Computed values

DFT (r2SCAN) predicts that Sc4AuC2S (P-6m2) has a mean Bader basin volume (Sc) of 10.1 Å³, a mean Bader basin volume (Au) of 28.6 Å³, a mean Bader basin volume (C) of 18.1 Å³ and a mean Bader basin volume (S) of 23.4 Å³.
DFT (r2SCAN) predicts that cubic TiS2 (Fd-3m) has a mean Bader basin volume (Ti) of 8.7 Å³ and a mean Bader basin volume (S) of 25.2 Å³.
DFT (r2SCAN) gives Ba3BiRh2O9 (P-3m1) a mean Bader basin volume (Ba) of 22.0 Å³, a mean Bader basin volume (Bi) of 14.7 Å³, a mean Bader basin volume (Rh) of 10.5 Å³ and a mean Bader basin volume (O) of 12.5 Å³.
DFT (r2SCAN) gives CoRh9Pt2 (P4/mmm) a mean Bader basin volume (Co) of 10.1 Å³, a mean Bader basin volume (Rh) of 13.8 Å³ and a mean Bader basin volume (Pt) of 15.7 Å³.
DFT (r2SCAN) gives Sr2Au3Ga4Si (P-4m2) a mean Bader basin volume (Sr) of 18.7 Å³, a mean Bader basin volume (Au) of 27.3 Å³, a mean Bader basin volume (Ga) of 17.2 Å³ and a mean Bader basin volume (Si) of 21.9 Å³.
r2SCAN+rVV10 gives K2ScUTe4 (P2/m) a mean Bader basin volume (K) of 22.3 Å³, a mean Bader basin volume (Sc) of 12.5 Å³, a mean Bader basin volume (U) of 24.2 Å³ and a mean Bader basin volume (Te) of 48.8 Å³.
DFT (r2SCAN) predicts that Mg3Ag (Pmmn) has a mean Bader basin volume (Mg) of 8.8 Å³ and a mean Bader basin volume (Ag) of 52.9 Å³.
DFT (r2SCAN) gives PdAu8Al6 (R-3) a mean Bader basin volume (Pd) of 20.9 Å³, a mean Bader basin volume (Au) of 24.7 Å³ and a mean Bader basin volume (Al) of 6.5 Å³.